{"compound": "Mn3Rh", "space_group": "Pm-3m", "method": "HSE06", "computed band gap [eV]": 0.00}
{"compound": "Ni11Pt2CoMn2", "space_group": "Pmmm", "system": "neutral Pt-site vacancy (next to 12 Ni), 32-atom supercell", "method": "PBEsol", "mean outward shift of the defect site's first shell of neighbours [Å]": -0.063, "largest shift of a host atom [Å]": 0.070}